Computed values

gas-phase reaction Si(OEt)4 + HF → SiF(OEt)3 + EtOH | transition-state theory on r²SCAN-D4//PBE0-D3(BJ) (remark: not checked against measurements; the barrier from the reactants' complex may be much higher) | common logarithm of the pseudo-unimolecular rate constant in s⁻¹ at 200 °C with the co-reactant at 100 Pa -2.0 | common logarithm of the pseudo-unimolecular rate constant in s⁻¹ at 300 °C with the co-reactant at 100 Pa -1.2 | common logarithm of the pseudo-unimolecular rate constant in s⁻¹ at 400 °C with the co-reactant at 100 Pa -0.7
the reaction Ru(EtCp)(dmpd)* → Ru(CH3C(CH2)CC(CH2)CH3)(EtCp)* + H* on Ru(10-11), dmpd: 2,4-dimethylpentadienyl | harmonic transition-state theory on r²SCAN+rVV10//rev-vdW-DF2 (remark: the same calculation in rev-vdW-DF2 missed its lab check on barriers) | lg(k_fwd/s⁻¹) at 200 °C 6.0 | lg(k_fwd/s⁻¹) at 300 °C 7.5 | lg(k_fwd/s⁻¹) at 400 °C 8.5 | 300 °C reverse rate constant per site at unit coverages, log10(k/s⁻¹) -23.0 | log10 of the reactive sticking probability at 300 °C 0.0
Hf/C co-substituted wurtzite AlN (4.17% of cation sites Hf, 4.17% of anion sites C), 0 GPa, one Al46Hf2C2N46 quasirandom supercell, lowest of the unconstrained ferroelectric switching paths found, 48 formula units | r²SCAN+rVV10 | V/N_cation at the transition state 21.49 Å³ | saddle-point c/a ratio 1.585 | calculated band gap (at the transition state) 3.89 eV
pair of (001) TiN electrodes separated by amorphous HfO2 and amorphous SiO2 (stack enriched in O by 1.7 atoms/nm²), added O atom (bonded to 1 Ti at 1.70 Å and 1 Si at 1.81 Å with an angle of 160°; 2.0 Å into the amorphous SiO2 from the electrode's outer plane) at interstitial O (2.0 Å into the amorphous SiO2 from the electrode's outer plane) in a stack | r²SCAN ΔSCF (remark: atoms' shifts narrowly missed their lab check; one small model of the interface; the oxide's binding energies are probably too high) | BE(O 1s) from the Fermi level after calibration against a single measured line 529.60 eV
AlN in F-43m, slip by 1/6[11-2] on (111), in the glide set, beside an intrinsic fault, as in twinning | PBEsol on r²SCAN geometries (remark: not checked against measurements) | unstable stacking energy measured from the perfect lattice, with relaxation only perpendicular to the slip plane 2103 mJ/m² | total fault energy after complete slip with respect to the perfect lattice (normal relaxation only) -156 mJ/m²
surface-hydroxylated (0001) α-Al2O3 (areal density of bridging OH = 15.3 nm⁻²), Cl atom (bonded to Zn; accepting an H bond from O; one of 2 alike) of intact adsorbed ZnCl2, coverage = 0.73/nm2 | r²SCAN ΔSCF on r²SCAN+rVV10 geometries (remark: its lab check passed, but had no case like this) | chlorine 2p3/2 ionisation energy referred to the adsorbate-free surface's vacuum level after calibration against a single measured line 202.47 eV
O_i defect in amorphous In-Ga-Zn oxide, cation ratio In:Ga:Zn = 4:2:3, at a site where it rests at charge 0 as a peroxide ion, with O bonded to In at 2.12 Å, In at 2.20 Å, In at 2.55 Å, and O bonded to Zn at 1.94 Å, In at 2.18 Å, Ga at 2.23 Å | HISS (remark: a learned potential made the glass; not checked against measurements, and a related check on crystals missed; one site in one model; includes a lasting rearrangement of the glass) | Ec − ε(0/2-) 1.19 eV | ε(0/2-) − Ev 2.12 eV
amorphous indium-zinc oxide (1:3 In:Zn), O atom (bonded to 2 In and 2 Zn at 1.97 to 2.24 Å), melt-quench model no. 4, without defects | r2SCAN (remark: such values missed their lab check; a learned potential made the glass) | ¹⁷O quadrupole coupling C_Q (eQV_zz/h) -2.25 MHz | EFG asymmetry parameter η 0.48
Cl-terminated Si(100)-(2×1) (one Cl per dimer atom), etch step (*Si)2(*SiCl)SiCl + HCl(g) → (*Si)2SiCl2 + *SiHCl (HCl breaking the Si-Si dimer bond; biaxially strained by +2%), 1.23 nm² supercell | transition-state theory on r²SCAN+rVV10 (remark: this method missed its lab check on barriers; a lower path may exist) | log10 of the reaction rate per free site in s⁻¹ from the gas phase at 1 Torr and 25 °C -21.1 | log10 of the reaction rate per free site in s⁻¹ from the gas phase at 1 Torr and 250 °C -10.9 | log10 of the reaction rate per free site in s⁻¹ from the gas phase at 1 Torr and 600 °C -5.3 | log base 10 of the per-second reaction rate constant of the adsorbed species at 25 °C -15.1 | log base 10 of the per-second reaction rate constant of the adsorbed species at 250 °C -4.2
formation of RuH2(CO)3 from Ru(CO)3 and H2 by gas-phase oxidative addition | transition-state theory with Eckart tunneling on ωB97M-V//ωB97X-D3(BJ) (remark: this method missed its lab check on rates; in ωB97M-V at 300 °C it's limited by collisions, so only an upper bound; overstated, as the saddle lies below the reactants; may be far slower at low pressure) | log10 of the high-pressure-limit rate constant (cm³ molecule⁻¹ s⁻¹) at 100 °C -8.8 | log10 of the high-pressure-limit rate constant (cm³ molecule⁻¹ s⁻¹) at 200 °C -8.8 | log10 of the high-pressure-limit rate constant (cm³ molecule⁻¹ s⁻¹) at 300 °C -8.7 | log10 of the high-pressure-limit rate constant (cm³ molecule⁻¹ s⁻¹) at 400 °C -8.7
amorphous SiO2 with 4.1 OH per 100 Å² of surface, reaction O-H* + SiMe2(nBu)(NMe2) → O-SiMe2(nBu)* + HNMe2 (SiMe2(nBu)(NMe2) = butyl(dimethylamino)dimethylsilane), 1.45 nm² surface unit cell | ωB97M-V//r²SCAN+rVV10 (remark: not checked against measurements; one patch of a glass that a learned potential made; the gaseous product is hardly bound there; the slab has a lower form) | E(adsorbed products) − E(separated reactants) -1.32 eV
scission of surface-bound CH2NH2 into surface-bound CH2 and NH2 on Mo(321) | harmonic transition-state theory on optB88-vdW//rev-vdW-DF2 (remark: the same calculation in rev-vdW-DF2 missed its lab check on barriers) | lg(k_fwd/s⁻¹) at 200 °C 6.6 | lg(k_fwd/s⁻¹) at 300 °C 7.8 | lg(k_fwd/s⁻¹) at 400 °C 8.6 | 300 °C reverse rate constant per site at unit coverages, log10(k/s⁻¹) -3.3
TiN(111) + 1 ML O (next-layer N sites) + 1/3 ML H (on O), reaction C5H13O2Si* + H* → C3H8 + C2H6O2Si* at a full inhibitor layer of trimethoxy(propyl)silane (bound by Si(nPr)(OMe)3 + H* → SiC5H13O2* + CH4O; 1.8 per nm²), 1.62 nm² surface unit cell | RPBE//r²SCAN+rVV10 (remark: r2SCAN+rVV10 missed its lab check on layers' densities and losses) | reaction energy with products at infinite separation -0.58 eV
wurtzite GaN in P63mc, Na on Ga's site, charge +1, spin 3/2, about C3v symmetry, nucleus: Ga with 4 N at 1.92 to 1.96 Å, 1.96 Å from the atom with the most spin, mean of 3 alike | HSE06 (remark: the isotropic part lacks core polarization) | Fermi contact term for ⁶⁹Ga -31.1 MHz | dipolar hyperfine coupling T(⁶⁹Ga) (A∥ = A_iso + 2T) 0.93 MHz
hexagonal boron nitride, Se_N center | r²SCAN+rVV10 | number of unpaired electrons in the +1 charge state 0.0 | number of unpaired electrons in the 0 charge state 1 | number of unpaired electrons in the -1 charge state 0.0 | on-site magnetic moment of Se in the 0 charge state, integrated over the PAW sphere 0.06 μ_B
NCO⁺ + P(NCO)2 + 2e⁻ fragmentation channel of gas-phase P(NCO)3 under electron impact | PBE0-D3(BJ)//ωB97X-D3(BJ) (remark: not checked against measurements) | reaction threshold energy from thermochemistry at 0 K 15.29 eV
F atom loss from gaseous SnFI3 to form SnI3 | ωB97M-V//ωB97X-D3(BJ) (remark: not checked against measurements) | BDE(0 K) 4.47 eV
amorphous In-Ga oxide (In:Ga = 3:1), In atom (neighbours O at 2.01, 2.07, 2.09 and 2.10 Å; nearest metal Ga at 3.23 Å; 4.42 Å from the defect) at an O vacancy (charge +1; the missing O was bonded to 3 In and 1 Ga; nearest metals Ga at 1.7 Å, In at 1.9 Å, In at 2.4 Å, In at 3.2 Å and Ga at 3.4 Å) | LAK on r²SCAN geometries (remark: a learned potential made the glass; it may ionize in a larger cell; this form is never the stable one in HSE06) | integrated s spin density within the atom's PAW sphere 0.006 electrons | on-site p spin magnetisation within the PAW radius 0.004 electrons | atomic d spin population ρd within the PAW radius 0.001 electrons
aniline adsorbed on amorphous InGaZnO4 with 6.9 OH per nm², undissociated, 0.86 molecules/nm² | r²SCAN+rVV10 (remark: one small patch, and a learned potential made the glass; the surface is metastable, as it has a lower form) | net atoms-in-molecules (Bader) charge on the adsorbate 0.09 e | vacuum-level change caused by the adsorbate -0.54 eV
glassy Ga2O3, O atom (bonded to 3 Ga at 1.85 to 1.91 Å) (the lower in coupling of 2 such), melt-quench model no. 1, without defects | HSE06 on r²SCAN geometries (remark: such values missed their lab check; a learned potential made the glass) | ¹⁷O quadrupole coupling C_Q (eQV_zz/h) 5.58 MHz
substitutional S on Ru sites at the Σ3 (111)[1-10] STGB in CsCl-structured RuAl, areal solute density 1.62 atoms/nm² | r2SCAN | nearest-neighbour S–Ru spacing (minimum) 2.28 angstrom | nearest-neighbour S–Al spacing (minimum) 2.52 angstrom | sulfur solute charge by Bader partitioning -1.22 e | solute-induced expansion normal to the boundary (relative to the clean boundary) 0.01 angstrom
SiBr4 on an otherwise clean Ir(111) surface, coverage 0.98 per nm², reacted: split into SiBr2 (on Ir) and 2 × Br (on Ir), 2 Br-Si bonds opened | rev-vdW-DF2 (remark: the same calculation in r2SCAN+rVV10 missed its lab check; other products may be lower) | reactive adsorption energy relative to the gas-phase molecule (negative = exothermic) -3.01 eV
an isolated pair of neutral He and Au atoms, lowest electronic state found, relative to the separate atoms | scalar-relativistic MP2 (remark: not checked against measurements) | interatomic potential energy U(r) at r = 0.1 Å 9627.7 eV | interatomic potential energy U(r) at r = 0.125 Å 6558.4 eV | interatomic potential energy U(r) at r = 0.15 Å 4664.6 eV | interatomic potential energy U(r) at r = 0.2 Å 2581.2 eV | interatomic potential energy U(r) at r = 0.25 Å 1580.1 eV | interatomic potential energy U(r) at r = 0.3 Å 1041.0 eV
gaseous TaI5, name: tantalum pentaiodide | ωB97M-V//ωB97X-D3(BJ) | Ta 5d character of the added electron's orbital in the geometry-optimised anion 69 % | I 5p character of the added electron's orbital in the geometry-optimised anion 27 % | added-electron orbital character not attributable to occupied free-atom shells (geometry-optimized anion) 4 % | root-mean-square radius of the excess electron's orbital at the optimized anion geometry 1.9 angstrom
zinc-blende SiGe in F-43m, interstitial Zn, an ordered alloy, net spin 0 μB at charge +2 and 1 μB at charge +1 | HISS (remark: such barriers missed their lab check, and real ones can be far lower) | classical barrier for hole capture at charge state +1 (configuration-coordinate diagram) 1.47 eV | Marcus activation energy for hole capture by the defect in charge state +1 1.83 eV
clean W(110) surface, reaction Ru(EtCp)2 → C14H17Ru* + H* (by C-H scission; Ru(EtCp)2 = bis(ethylcyclopentadienyl)ruthenium) at a full inhibitor layer of butanal (bound by butanal → C4H7O* + ½ H2; 4.0 per nm²), less one molecule per cell,, 1.48 nm² supercell, gas pressure 10 Pa | transition-state theory on rev-vdW-DF2//r²SCAN+rVV10 (remark: not checked against measurements; with estimated vibrations) | activation energy of the reaction from the adsorbed state, from the local Arrhenius slope at 250 °C 0.42 eV | log10 k_fwd (k_fwd in s⁻¹, adsorbed reactant) at 250 °C 8.5 | log10 kr (reverse reaction, kr in s⁻¹) at 250 °C 6.0 | log10 of the fraction of impinging molecules that react at 250 °C -2.9
cubic zinc sulfide, P_S center, most stable geometry for each charge state | DD-r²SCAN (remark: not checked against measurements) | ε(+/0) − Ev 0.62 eV | pressure coefficient of ε(+1/0) − EV -87 meV/GPa | d[EC − ε(+1/0)]/dP 148 meV/GPa
the reaction AlHCl* → AlCl* + H* on Al/Co-terminated CoAl(110) | harmonic transition-state theory on r²SCAN+rVV10//rev-vdW-DF2 (remark: the same calculation in rev-vdW-DF2 missed its lab check on barriers; the slab's lower magnetic state isn't used) | 300 °C reverse rate constant per site at unit coverages, log10(k/s⁻¹) 11.9
Ce-doped tetragonal HfO2 (P42/nmc) with 18.8% of the cation sites substituted, fully relaxed, single Hf26Ce6O64 SQS | r²SCAN+rVV10 (remark: the tetragonal cell is distorted, and is tetragonal only on average) | average volume per cation 34.48 Å³
NH* dissociation into H* + N* over Si-terminated PtSi(011) (axis order b < a < c) | harmonic transition-state theory on rev-vdW-DF2 (remark: this method missed its lab check on barriers; the surface itself rearranges) | lg(k_fwd/s⁻¹) at 200 °C -4.9 | lg(k_fwd/s⁻¹) at 300 °C -1.8 | lg(k_fwd/s⁻¹) at 400 °C 0.4 | 300 °C reverse rate constant per site at unit coverages, log10(k/s⁻¹) 3.3
bare Co(0001) surface, ordered monolayer of the phosphonic acid C12H27O3P (R-PO(OH)2 → RPO3H* + ½ H2, R = dodecyl), areal density 3.17 nm⁻², 1-molecule supercell | r²SCAN+rVV10 on rev-vdW-DF2 geometries (remark: not checked against measurements; uncertain by about 0.2 μB) | change in spin moment of the ferromagnetic slab upon adsorption 0.4 μB per molecule
rock salt Al0.75Sc0.25N with Gd on 16.7% of the cation sites, stress-free, one quasi-random Al28Sc12Gd8N48 cell | r2SCAN (remark: not checked against measurements) | a 4.383 angstrom